DFT results

r2SCAN+U gives triclinic O12V5 [P-1] a mass per unit volume of 2.89 g/cm^3 and a formation energy with respect to competing phases of 27 meV atom⁻¹. r²SCAN gives the (331) surface of Co2TiGe [Fm-3m] an E_surf of 2.4 J m-2. r²SCAN gives YPd [Pm-3m] a shear modulus μ of 34 GPa and a modulus of elasticity in tension of 92 GPa. HSEsol predicts that orthorhombic Pt35S36Sn [Pmm2] has a bandgap calculated with spin–orbit coupling (SOC) of 0.75 eV, a mass per unit volume of 10.19 g/cm^3 and a formation energy with respect to competing phases of 15 meV atom⁻¹. r²SCAN gives the monoclinic S24Sc4Zr9(001) surface [C2/m] an E_surf of 0.2 J m-2. r²SCAN predicts that rhombohedral N6V7 [R-3] has a magnetic moment of 0.0 μ_B/atom. r2SCAN+rVV10 gives Ti6S7 [Imm2] a mass per unit volume of 4.23 g/cm^3, a cohesive energy E_c of 5.51 eV atom⁻¹ and a DOS(E_F) of 0.195 per eV per atom. r²SCAN gives the (0001) surface of Ba6Ta5O18 [R-3m] (remark: on (0001), next to Ba, O and Ta) an E_a(H2(g) dissociative adsorption, r2SCAN) of 2.05 eV, a DFT-r2SCAN reaction barrier for H2 dissociation from the adsorbed molecular precursor of 2.16 eV and an E_TS for H2 dissociation in r2SCAN of 2.05 eV.